First-principles data

[GGA-PBEsol] Zr4Cu4HgGe (Cmmm, No. 65), biaxially strained by +1% in the (010) plane, cell otherwise fixed: density of states within about 0.2 eV of the Fermi level = 0.806 states/eV per atom, energy relative to the unstrained cell = 2.637 meV/atom, mean in-plane stress, positive in tension = 2.717 GPa
[r²SCAN] PdNiZn2 (Pmmm), +1.2% shear strain between [100] and [001]: density of states within about 0.2 eV of the Fermi level = 0.269 states/eV per atom, mean Fermi velocity = 8.121 10⁵ m/s, energy relative to the unstrained cell = 0.331 meV/atom, shear stress = 0.748 GPa
[GGA-PBE] Au2CuSn3 (C2/m, No. 12), +2% [010] uniaxial strain: density of states within about 0.4 eV of the Fermi level = 0.354 states/eV per atom, uniaxial stress, positive in tension = 0.664 GPa
[DFT-LDA] FeCoNi (I4mm, No. 107): density of states at the Fermi level = 1.322 states/eV per atom, mean Fermi velocity = 2.399 10⁵ m/s, spin polarisation near the Fermi level = -69.11 %, largest spin moment on one atom = 2.472 μB